Sc₂HfInC [No. 123] by vdW-DF-cx -> incompressibility 121 GPa
ZrSeTe [No. 12], uniaxial ε_[100] = +1.6%, ε⊥ = 0 by r2SCAN+SOC -> DOS near EF (about ±0.2 eV) 0.109 states/eV per atom